Relaxed structures from a DFT study of a free-standing (010) film of 6 cation layers cut from non-polar orthorhombic (Pbcn) ZrO2; indexed on a 5.0 × 5.6 × 5.2 Å cell, bare

They can include metastable forms, forms that only their symmetry keeps from distorting, and reference structures, such as a clean host or a free molecule. Many lattices were held, and may come from another functional. Learned potentials proposed many of the starting structures, and made any amorphous part.

A film (24 O and 12 Zr atoms), relaxed in r2SCAN+rVV10:
36
Lattice="5.0287 0 0 0 5.183 0 0 0 29.8" pbc="T T F"
Zr 2.511 1.3 7.004
O 1.505 2.976 7.096
O 3.535 4.82 7.108
O 1.342 0.438 8.344
O 3.682 2.165 8.346
Zr 2.516 3.893 8.655
Zr 5.027 1.301 9.651
O 1.135 2.997 10.019
O 3.889 4.789 10.024
O 1.13 0.395 11.217
O 3.898 2.206 11.218
Zr 0.001 3.892 11.674
Zr 2.515 1.299 12.419
O 1.374 2.974 12.9
O 3.657 4.809 12.903
O 1.382 0.381 14.053
O 3.646 2.218 14.054
Zr 2.514 3.891 14.554
Zr 5.028 1.298 15.247
O 1.131 2.972 15.747
O 3.896 4.809 15.748
O 1.141 0.381 16.898
O 3.888 2.216 16.9
Zr 0 3.89 17.381
Zr 2.515 1.297 18.126
O 1.383 2.983 18.582
O 3.645 4.794 18.584
O 1.376 0.4 19.777
O 3.649 2.192 19.781
Zr 2.513 3.888 20.15
Zr 5.027 1.294 21.145
O 1.169 3.022 21.455
O 3.857 4.75 21.457
O 1.018 0.371 22.694
O 4.014 2.215 22.7
Zr 0 3.886 22.796

A film (24 O and 12 Zr atoms), relaxed in r2SCAN+rVV10:
36
Lattice="5.0287 0 0 0 5.183 0 0 0 29.4" pbc="T T F"
O 3.632 1.597 6.99
O 1.091 4.355 7.18
Zr 4.869 2.873 7.888
Zr 2.383 0.4 8.093
O 3.637 4.141 8.734
O 1.278 1.955 9.02
O 3.802 1.679 9.616
O 1.438 4.701 9.919
Zr 2.69 3.161 10.512
Zr 0.188 0.8 10.846
O 3.952 4.45 11.406
O 1.247 2.37 11.799
O 3.758 2.009 12.238
O 1.073 5.108 12.629
Zr 4.835 3.551 13.175
Zr 2.322 1.225 13.547
O 3.584 4.853 14.081
O 1.255 2.785 14.5
O 3.776 2.41 14.9
O 1.448 0.341 15.319
Zr 2.71 3.969 15.852
Zr 0.196 1.643 16.225
O 3.959 0.087 16.77
O 1.273 3.186 17.162
O 3.784 2.825 17.601
O 1.079 0.745 17.994
Zr 4.844 4.394 18.554
Zr 2.341 2.033 18.888
O 3.593 0.493 19.481
O 1.23 3.517 19.784
O 3.753 3.239 20.38
O 1.394 1.054 20.666
Zr 2.648 4.795 21.307
Zr 0.162 2.322 21.513
O 3.941 0.84 22.22
O 1.399 3.598 22.41
